DFT results

| formula | space group | functional | result |
|---|---|---|---|
| orthorhombic PbYCuTe₂Se | Cmcm, No. 63 | DFT-r2SCAN | D_calc 7.05 g cm⁻³; atomisation energy per atom 3.95 eV per atom |
| orthorhombic Na₂SrGeO₄ | Cmc2₁, No. 36 | DFT-r2SCAN | ε(0) 12.4 |
| rhombohedral LaBO₃ | R3m, No. 160 | DFT-r2SCAN | ion-clamped dielectric constant 3.75; frequency of the lowest Γ-point optical mode 114 cm^-1; highest Γ-point phonon frequency including LO–TO splitting 1391 cm^-1; mean polar phonon frequency 185 cm^-1 |
| trigonal Ca₅MgTi₆O₁₈ | P3, No. 143 | DFT-r2SCAN | calculated band-gap energy 4.06 eV |
| trigonal PdZr₃S₆ | P31m, No. 157 | DFT-r2SCAN | ε(0) 26.7 |
| MgTi2N3 | Immm | DFT-r2SCAN | r2SCAN electron-phonon resistivity at 300 K in the lowest-resistivity direction 22.93 μΩ cm; ρ_max/ρ_min over crystal directions in r2SCAN 1.58; r2SCAN electron-phonon resistivity at 77 K in the Ziman approximation 1.43 μΩ cm; r2SCAN phonon-limited TCR at 300 K 0.473 % per K; Drude scattering time τ at 300 K 8.8 fs; plasma energy ħω_p (r2SCAN) 4.57 eV |
| trigonal KLiSiF₆ | P312, No. 149 | r2SCAN+rVV10 | mean atomic volume 13.2 Å^3/atom |
| RbCuSe | Cmcm | r2SCAN+rVV10 | net spin moment 0.00 μ_B/atom |